Simulation summary

When ordered Ga1.5Al0.5O3 (#148) is calculated with r2SCAN meta-GGA, the Pugh's ratio B/G is 2.10, the longitudinal speed of sound is 8.16 km s⁻¹, the transverse sound velocity is 4.41 km s⁻¹, the mean sound velocity v_m is 4.92 km s⁻¹, the Debye temperature T_D is 695 K and the glass limit of κ_lat is 2.1 W/m-K. When B1 Co2 Fe1 (#62) is calculated with r2SCAN meta-GGA, the formation enthalpy is -0.18 eV atom⁻¹. We ran r2SCAN+rVV10 on La1 Sb1 Te1 (#129) and found that its colour parameter L* is 59, its CIELAB red-green coordinate a* is 2, its b* value is -13 and its chroma in the CIE L*a*b* colour space is 13. We ran r2SCAN meta-GGA on Pd9 Sb1 Sc2 (#123) and found that its electronic DOS at the Fermi energy is 0.19 per eV per atom.